Simulation summary

HSE06 run on C8 Mg1 Sr3 [#8] finished: mean interatomic distance between magnesium and its 9 nearest neighbouring atoms = 2.721 Å, mean interatomic distance between strontium and its 9 nearest neighbouring atoms = 2.922 Å
PBEsol run on As4 Ca3 Hg4 Mg1 [#1] finished: mean interatomic distance between magnesium and its 9 nearest neighbouring atoms = 3.179 Å